BaNiSe<sub>2</sub> [R-3m, no. 166], neutral Se vacancy defect (Vac<sub>Se</sub>), 32-atom supercell
functional: GGA-PBEsol
average outward movement of the atoms coordinating the defect site: 0.159 Å
displacement d<sub>max</sub> of the most displaced host atom: 0.393 Å

Bi2Te3 [R-3m], neutral Te vacancy (6-fold site), under -2.25% of biaxial strain in the (0001) plane, 35-atom cell
functional: PBE+D3(BJ)
average outward movement of the atoms coordinating the defect site: -0.159 Å
displacement d<sub>max</sub> of the most displaced host atom: 0.174 Å

Cd2Zn3S4Se [Cm], neutral Zn-on-Cd antisite (next to 3 S and 1 Se), 30-atom cell
functional: GGA-PBE
average outward movement of the atoms coordinating the defect site: -0.157 Å
displacement d<sub>max</sub> of the most displaced host atom: 0.233 Å

Cd<sub>3</sub>MgZn<sub>2</sub>S<sub>4</sub>Se<sub>2</sub> [P3m1, no. 156], neutral Zn-on-Se antisite defect (Zn<sub>Se</sub>) (next to 1 Mg and 3 Zn), 36-atom supercell
functional: GGA-PBE
average outward movement of the atoms coordinating the defect site: 0.100 Å
displacement d<sub>max</sub> of the most displaced host atom: 0.196 Å

rock-salt CdSe, neutral Se vacancy defect (Vac<sub>Se</sub>), 32-atom supercell
functional: GGA-PBE
average outward movement of the atoms coordinating the defect site: 0.118 Å
displacement d<sub>max</sub> of the most displaced host atom: 0.118 Å

Sr2TiNbO6 [P4/mmm], neutral O vacancy (next to 2 Nb), 30-atom cell
functional: LDA
average outward movement of the atoms coordinating the defect site: -0.103 Å
displacement d<sub>max</sub> of the most displaced host atom: 0.167 Å

TaMo<sub>7</sub>N<sub>8</sub> [P3m1, no. 156], neutral Mo vacancy defect (Vac<sub>Mo</sub>) (site 3 of 3), 32-atom supercell
functional: GGA-PBE
average outward movement of the atoms coordinating the defect site: 0.008 Å
displacement d<sub>max</sub> of the most displaced host atom: 0.149 Å

HfSn3O8 [Pmmm], neutral O vacancy (site 1 of 4), 24-atom cell
functional: r²SCAN
average outward movement of the atoms coordinating the defect site: -0.025 Å
displacement d<sub>max</sub> of the most displaced host atom: 0.177 Å

PtCuAl<sub>4</sub> [R-3m, no. 166], neutral Al vacancy defect (Vac<sub>Al</sub>) (10-fold site), 24-atom supercell
functional: r²SCAN
average outward movement of the atoms coordinating the defect site: 0.013 Å
displacement d<sub>max</sub> of the most displaced host atom: 0.125 Å

reidite (ZrSiO<sub>4</sub>) [I4<sub>1</sub>/a, no. 88], neutral Si-on-Zr antisite defect (Si<sub>Zr</sub>), 24-atom supercell
functional: r²SCAN
average outward movement of the atoms coordinating the defect site: -0.054 Å
displacement d<sub>max</sub> of the most displaced host atom: 0.373 Å

ScNbB<sub>2</sub> [Pmn2<sub>1</sub>, no. 31], neutral Nb vacancy defect (Vac<sub>Nb</sub>), 32-atom supercell
functional: GGA-PBE
average outward movement of the atoms coordinating the defect site: 0.023 Å
displacement d<sub>max</sub> of the most displaced host atom: 0.177 Å

Li<sub>6</sub>MgF<sub>8</sub> [Fm-3m, no. 225], neutral F vacancy defect (Vac<sub>F</sub>) (6-fold site), 30-atom supercell
functional: GGA-PBEsol
average outward movement of the atoms coordinating the defect site: 0.052 Å
displacement d<sub>max</sub> of the most displaced host atom: 0.066 Å